DFT results

[r2SCAN] NaCl-type lutetium monobismuthide, (001) slab, 9.2 Å thick film: DOS within ~0.2 eV of EF = 0.107 states/eV per atom
[HSE06] CdHgTe2 [No. 160], (11-20) slab, 4.6 Å thick film: calculated band gap = 2.31 eV
[PBE] HgSe4SiZn [No. 82], neutral mercury-site vacancy (VHg), 35-atom cell, chemical potentials of the pure elements: E_f = 2.21 eV
[PBEsol] Al3N8Ta3 [No. 6]: cell length a = 7.757 Å, unit-cell parameter b = 3.322 Å, c-axis length = 8.033 Å
[PBEsol+D3(BJ)] Cd3MgTe5Zn [No. 160], (11-20) slab, 4.5 Å thick film: ionization potential = 5.46 eV
[MACE-MPA-0 (machine-learned potential)] Pb3SnTe4 [No. 221]: cell volume per atom = 34.8 A^3/atom
[r2SCAN] Mg2SSe [No. 8], neutral selenium-on-sulfur antisite (SeS) (site 1 of 3), 36-atom cell, chemical potentials of the pure elements: E_f = 0.38 eV
[LDA] corundum-type dititanium trioxide, (0001) slab, 7.0 Å thick film: DOS within ~0.2 eV of EF = 1.237 states/eV per atom
[PBE] NiPd [No. 166], (11-20) slab, 5.3 Å thick film: DOS within ~0.2 eV of EF = 1.715 states/eV per atom, spin polarization ratio near the Fermi energy = -83.55 %, largest single-site spin moment (m_max) = 0.953 μ_B
[PET-OMat-S (machine-learned potential)] Pb2STe [No. 166], chlorine incorporated on the sulfur sublattice (ClS), 1 out of 7: substitutional energy = -0.81 eV
[RPBE] Al2InO6Y [No. 146] (remark: doubtful: it includes the strain energy of another functional's geometry): mixing enthalpy with respect to R32 InAlO3 and R32 YAlO3 = -6.528 meV atom⁻¹
[PBE] TaNb2P3 [C2], Mo substituting for Nb (site 1 of 3), 12.5% Mo: calculated energy gap between occupied and unoccupied states = 0.000 eV
[LDA] chalcopyrite CGSe, (110) slab, 4.0 Å thick film (remark: doubtful: it includes the strain energy of another functional's geometry): surface formation energy = 0.48 J/m2
[LDA] NiAs-type CuSn [No. 194], (10-10) slab, 10.6 Å thick film: DOS within ~0.2 eV of EF = 0.468 states/eV per atom
[PBEsol] GeNi2Si [No. 26], (010) slab, 5.7 Å thick film: DOS within ~0.2 eV of EF = 0.630 states/eV per atom
[PBE+D3(BJ)] Al4Cd2SSe7 [No. 160]: effective mass of electrons = 0.13 m₀
[PBEsol] platinum dialuminide [No. 139], silver incorporated on the platinum sublattice (AgPt), +1% (001) epitaxial strain, dopant fraction 1/8: cell length a = 4.211 Å, c-axis length = 5.861 Å, average nearest-neighbor distance at the 8-coordinate dopant site = 2.638 Å, relative change in volume per atom = 0.634 %
[PBEsol] C3Si5 [No. 6]: cell length a = 5.734 Å, unit-cell parameter b = 3.114 Å, c-axis length = 5.913 Å
[PBEsol] Ni3Pt [No. 65]: DOS within ~0.4 eV of EF = 1.475 states/eV per atom, spin polarization ratio near the Fermi energy = -55.56 %, largest single-site spin moment (m_max) = 0.799 μ_B
[PBEsol] BeNi [No. 221]: E_f = -0.49 eV per atom
[PBEsol] BaAg4Sb2 [R-3m], neutral Ag vacancy (10-fold site), 28-atom cell: DOS within ~0.4 eV of EF = 0.211 states/eV per atom
[PET-MAD-S 1.6 (machine-learned potential)] SrPd2As2 [I4/mmm], (100) surface, 8.9 Å film: surface formation energy = 0.83 J/m2
[AM05] HfO8TiW2 [No. 47] (remark: doubtful: it includes the strain energy of another functional's geometry): mixing enthalpy with respect to Pmmm WTiO4 and Pmmm WHfO4 = 3.786 meV atom⁻¹
[PBE] As7Nb8P [No. 1]: calculated density = 7.706 g/cm³, mean nearest-neighbour distance = 2.597 Å, cell length a = 6.345 Å, unit-cell parameter b = 6.903 Å, c-axis length = 6.923 Å, P–neighbour distance averaged over the 6 closest atoms = 2.573 Å
[PBEsol] Sr2HfRuO6 [I4/m], Na substituting for Sr, 1 in 6: DOS within ~0.4 eV of EF = 0.270 states/eV per atom, spin polarization ratio near the Fermi energy = -47.12 %, cell spin magnetic moment = 7 μ_B, largest single-site spin moment (m_max) = 1.185 μ_B
[PBE+D3(BJ)] AsIn2Sb [No. 156], (11-20) slab, 6.7 Å thick film: ionization potential = 4.98 eV
[PBEsol] NbS2Se2Ta, neutral tantalum-site vacancy (VTa) in a sheet, 36-atom cell, chemical potentials of the pure elements: E_f = 4.03 eV
[LDA] WSeTe [P63mc], sheet, 3 layers (remark: doubtful): electron affinity (EA) = 5.14 eV
[PBE+D3(BJ)] S3Sn2Te [No. 156], bismuth incorporated on the tellurium sublattice (BiTe), 1 out of 4: cell length a = 3.719 Å, c-axis length = 12.45 Å, average nearest-neighbor distance at the 3-coordinate dopant site = 3.031 Å, relative change in volume per atom = 2.173 %
[PBE] CaGeSi [No. 160]: lowest zone-centre optic mode frequency (negative when imaginary) = 143.6 cm^-1
[PBE+D4] InGaSe2 [R3m], Cd substituting for Ga, 1 in 7 (remark: doubtful: it includes the strain energy of another functional's geometry): substitutional energy = 0.55 eV
[rSCAN] Si4Ge3C [P-43m], Al substituting for Si, 6.25% Al: DOS within ~0.4 eV of EF = 0.142 states/eV per atom